First-principles data

r²SCAN+rVV10 predicts that phenol adsorbed on SiOCH, modeled as methylated amorphous SiO2 with 2.8 Si-CH3 and 1.4 OH per nm² (1.45 nm² supercell) (remark: not checked against measurements; one patch of a glass that a learned potential made; the slab may have a lower form) has an adsorption energy of the intact molecule, negative when bound of -0.84 eV.

r2SCAN predicts that NiAl (space group Pm-3m) (in shear on (123) along [11-1], other stresses relaxed) (remark: this method missed its lab check) has an ideal shear strength (first maximum of the true stress) of 12.2 GPa and a normalized ideal shear strength τ_max/G of 0.222.

r²SCAN + Landauer transport predicts that C at the symmetric Σ9 (221)[1-10] tilt GB in Cu (fcc) (interstitial occupancy, solute areal density of 5.21×10¹⁴ cm⁻²) (remark: this method missed its lab check on pure metals' clean boundaries) has an added area-specific resistance vs. the undoped boundary of 0.26 fΩ m², a specific resistance (resistance × area) of 0.508 fΩ m², a ⟨R⟩, average electron reflection probability of 36.6 % and a Landauer conductance divided by cross-sectional area of 0.7213 ×10¹⁵ S/m².

HSE06-D3//r²SCAN+rVV10 predicts that SiF4 on chlorinated rutile TiO2(110) (2.6 terminal Cl and 2.6 bridging Cl per nm²) (coverage 0.87 per nm², reacted: split into SiF3 (on O) and F (on Ti), 1 Si-F bond opened) (remark: not checked against measurements; depends on the slab's thickness; other products may be lower) has a reactive adsorption energy relative to the gas-phase molecule (negative = exothermic) of -0.76 eV.